## trigonal GeS5Sn3Te3 [No. 156], on the lattice of ZrSn3S5Te3
LDA results
mean density of states in a window of roughly ±0.4 eV centred on E_F: 0.350 states/eV per atom

## tetragonal LaRu12 [No. 139], on the lattice of LaFe12
r2SCAN results
mean density of states in a window of roughly ±0.4 eV centred on E_F: 1.089 states/eV per atom

## NbMo3S7Se [Cm]
rVV10 results
mean density of states in a window of roughly ±0.4 eV centred on E_F: 0.324 states/eV per atom

## trigonal Re2S3Te5W2 [No. 156]
r2SCAN+rVV10 results
mean density of states in a window of roughly ±0.4 eV centred on E_F: 0.307 states/eV per atom
spin polarisation near the Fermi level: 29.59 %
maximum local spin moment: 0.782 μB

## trigonal Ba3O9TaTi2 [No. 164]
MS-B86bl results
mean density of states in a window of roughly ±0.4 eV centred on E_F: 0.218 states/eV per atom

## monoclinic NiPt2Ta3 [No. 11]
r2SCAN results
mean density of states in a window of roughly ±0.4 eV centred on E_F: 0.731 states/eV per atom
arithmetic mean of the Voigt and Reuss shear moduli: 62.59 GPa
modulus of elasticity (Hill average): 172.7 GPa
VRH Poisson's ratio: 0.379
speed of sound (longitudinal, polycrystalline): 4.359 km s⁻¹
speed of sound (shear waves, polycrystal): 1.923 km s⁻¹

## tetragonal Ag2As2CuFeO8 [No. 81]
AM05 results
remark: doubtful: the cells may be in different spin or electronic states, so their differences needn't come from the stated change
mean density of states in a window of roughly ±0.4 eV centred on E_F: 0.347 states/eV per atom
spin polarisation near the Fermi level: -38.92 %

## ZrFeOs2B2 [Cmmm], spins parallel
PBEsol results
mean density of states in a window of roughly ±0.4 eV centred on E_F: 0.704 states/eV per atom
spin polarisation near the Fermi level: -20.10 %
maximum local spin moment: 1.255 μB

## tetragonal Co2PtSc [No. 123], spins 90° spiral
HSE06 results
remark: doubtful: the cells may be in different spin or electronic states, so their differences needn't come from the stated change
mean density of states in a window of roughly ±0.4 eV centred on E_F: 0.323 states/eV per atom
ΔE with respect to the parallel-spin start: 81.48 meV per Co atom

## Sb2AsTe [R-3m]
r2SCAN results
mean density of states in a window of roughly ±0.4 eV centred on E_F: 0.553 states/eV per atom

## IrAlO4 [I41md]
PBEsol results
mean density of states in a window of roughly ±0.4 eV centred on E_F: 0.334 states/eV per atom

## TaVS5 [P-1]
AM05 results
mean density of states in a window of roughly ±0.4 eV centred on E_F: 0.508 states/eV per atom